Calculated properties

| Formula | Symmetry | Functional | G [GPa] | Young's modulus E [GPa] |
|---|---|---|---|---|
| InLiSe₂ | Pmc2₁, orthorhombic | r²SCAN+rVV10 | 14 | 38 |
| Fe₃InRh₄ | P4/mmm, tetragonal | DFT-r2SCAN | 68 | 182 |
| Bi3Sb5Te2Se7S3 | P21/m | r²SCAN+rVV10 | 16 | 39 |
| NOSbTh₂ | I4̄m2, tetragonal | r²SCAN+rVV10 | 52 | 134 |
| Ga2SnTe | R3m | r²SCAN+rVV10 | 21 | 55 |
| V3CP | Pnma | DFT-r2SCAN | 112.8 | 292 |
| O₂₅P₆Si₅ | R3̄, rhombohedral | DFT-r2SCAN | 71 | 169 |
| Be₄LiN₃ | Cmcm, orthorhombic | DFT-r2SCAN | 87 | 220 |
| Co₄Fe₃ | R3̄, rhombohedral | DFT-r2SCAN | 108 | 274 |
| K3As | P63/mmc | r²SCAN+rVV10 | 8 | 20 |
| CaLaThB3N6 | P-1 | r²SCAN+rVV10 | 57 | 150 |
| Hf₂InMn | P4/mmm, tetragonal | DFT-r2SCAN | 59 | 154 |
| FeNi2Al3 | P-3m1 | DFT-r2SCAN | 95 | 238 |
| Ni₂Rh₂Zn | I4/mmm, tetragonal | DFT-r2SCAN | 65 | 177 |
| IrO₄Os | I4₁md, tetragonal | DFT-r2SCAN | 109 | 293 |
| BCu₃O₆ | Pnma, orthorhombic | DFT-r2SCAN | 97 | 249 |